## In₃PSb₂(0 1 0) slab (space group #8), 13.4 Å thin film
HSE06 hybrid DFT results
calculated Eg: 1.10 eV

## GaInNAs(11-20) slab (space group #156), 3.8 Å thin film
r2SCAN meta-GGA results
calculated Eg: 2.09 eV

## SnTeS₄ (space group #31), nanosheet, 2-layer stack
HSE06+D3(BJ) results
calculated Eg: 1.37 eV

## Fe4Pt3Ni (space group P4/mmm), (110) surface, 9.4 Å film
HSEsol results
calculated Eg: 0.00 eV

## NiRu(11-20) slab (space group #156), 5.2 Å thin film
HSE06 hybrid DFT results
calculated Eg: 0.00 eV

## NbY₄N₅ (space group #79)
HSE12s+SOC results
calculated Eg: 0.00 eV

## BeSrAsH(11-20) slab (space group #156), 9.9 Å thin film
HSE06 hybrid DFT results
calculated Eg: 1.91 eV

## NbNi4 (space group Imma)
DFT-LDA results
calculated Eg: 0.00 eV

## Sc5Co2In4 (space group Pbam), (100) surface, 11.2 Å film
HSE06 hybrid DFT results
calculated Eg: 0.00 eV

## Pt₃Fe(0001) slab (space group #194), 8.9 Å thin film
HSE06 hybrid DFT results
calculated Eg: 0.00 eV

## W₂TaS₆ (space group #8)
EV93 results
calculated Eg: 0.00 eV

## Zn₃MgCd₄S₂Te₆ (space group #8)
DFT-LDA results
calculated Eg: 0.25 eV